[r2SCAN+rVV10] ordered As2Te2.5Se0.5 (Cm, #8): density = 6.11 g/cm3, energy above the lowest-energy combination of other phases = 26 meV/atom, energy of cohesion = 2.75 eV per atom
[r2SCAN] CaPd5Ge2 (Immm): density = 8.61 g/cm3, energy above the lowest-energy combination of other phases = 29 meV/atom, energy of cohesion = 4.41 eV per atom, D(EF) = 0.40 per eV per atom
[r2SCAN+rVV10] Sb8Te3 (R-3m, #166): density = 6.48 g/cm3, energy above the lowest-energy combination of other phases = 4 meV/atom, energy of cohesion = 2.77 eV per atom, D(EF) = 0.06 per eV per atom
[r2SCAN] Ti5TaB3 (C2/m, #12): density = 5.69 g/cm3, energy of cohesion = 5.85 eV per atom, D(EF) = 0.703 per eV per atom
[r2SCAN] TaPd6Ag (P4/mmm): density = 12.53 g/cm3, energy above the lowest-energy combination of other phases = -6 meV/atom, energy of cohesion = 4.75 eV per atom, D(EF) = 0.59 per eV per atom
[r2SCAN] BiInTe (P-3m1, #164): density = 6.55 g/cm3, energy above the lowest-energy combination of other phases = 27 meV/atom, energy of cohesion = 2.61 eV per atom, D(EF) = 0.01 per eV per atom
[r2SCAN] NaCaLaRuO6 (Pc, #7): density = 5.18 g/cm3, energy above the lowest-energy combination of other phases = 28 meV/atom, energy of cohesion = 5.37 eV per atom, D(EF) = 0.29 per eV per atom
[r2SCAN] Sc2Pt (Pnma): density = 7.76 g/cm3, energy above the lowest-energy combination of other phases = -57 meV/atom, energy of cohesion = 5.62 eV per atom, D(EF) = 0.96 per eV per atom
[r2SCAN] Ba3Mn2RuO9 (R-3m, #166): density = 6.39 g/cm3, energy above the lowest-energy combination of other phases = 35 meV/atom, energy of cohesion = 5.36 eV per atom
[r2SCAN+U] Li2NiSnO4 (P2/m, #10): density = 5.43 g/cm3, energy above the lowest-energy combination of other phases = 20 meV/atom
[r2SCAN+rVV10] defect chalcopyrite CoGa2S4: density = 3.82 g/cm3, energy above the lowest-energy combination of other phases = -17 meV/atom, energy of cohesion = 4.08 eV per atom
[r2SCAN+rVV10] BaZn3 (Pmmn): density = 5.80 g/cm3, energy above the lowest-energy combination of other phases = 28 meV/atom, energy of cohesion = 2.03 eV per atom, D(EF) = 0.58 per eV per atom
[r2SCAN] BaPtAl6 (P4/mmm, #123): density = 4.95 g/cm3, energy above the lowest-energy combination of other phases = 1 meV/atom, energy of cohesion = 4.19 eV per atom, D(EF) = 0.25 per eV per atom
[r2SCAN] PrZrO2N (P21/c, #14): density = 6.63 g/cm3, energy above the lowest-energy combination of other phases = 27 meV/atom
[r2SCAN+U] B1 CaO: density = 3.38 g/cm3, energy above the lowest-energy combination of other phases = -965 meV/atom; vs experimental value: density = 3.346 g/cm³ (lime, single crystal, 298 K)
[LDA] PbGe7 (P-43m, #215): density = 6.15 g/cm3, energy above the lowest-energy combination of other phases = 116 meV/atom, D(EF) = 0.07 per eV per atom
[r2SCAN+U] ZrTi7V16O32 (I-42m, #121): density = 4.66 g/cm3, energy above the lowest-energy combination of other phases = 10 meV/atom
[r2SCAN] Pd3Se (Cmcm, #63): density = 9.89 g/cm3, energy above the lowest-energy combination of other phases = 21 meV/atom, D(EF) = 0.26 per eV per atom
[r2SCAN] antiperovskite Mg3AsN (Pm-3m): density = 3.64 g/cm3, energy above the lowest-energy combination of other phases = -34 meV/atom, energy of cohesion = 3.46 eV per atom
[r2SCAN] ZrTi2N (P63/mmc): density = 5.56 g/cm3, energy above the lowest-energy combination of other phases = 113 meV/atom, energy of cohesion = 5.96 eV per atom, D(EF) = 1.06 per eV per atom
[r2SCAN+rVV10] Tl2ZrTe3 (P21/m, #11): density = 7.39 g/cm3, energy above the lowest-energy combination of other phases = -5 meV/atom, energy of cohesion = 3.75 eV per atom
[r2SCAN+rVV10] La3Pd4Ga7 (C2/m, #12): density = 8.13 g/cm3, energy above the lowest-energy combination of other phases = 60 meV/atom, energy of cohesion = 4.49 eV per atom, D(EF) = 0.45 per eV per atom
[r2SCAN] ScTa63N64 (Fm-3m, #225): density = 14.96 g/cm3, energy above the lowest-energy combination of other phases = 367 meV/atom, energy of cohesion = 7.35 eV per atom, D(EF) = 0.34 per eV per atom
[r2SCAN] SrNi4Sn2 (I4/mcm, #140): density = 7.84 g/cm3, energy above the lowest-energy combination of other phases = 17 meV/atom, energy of cohesion = 4.13 eV per atom, D(EF) = 0.66 per eV per atom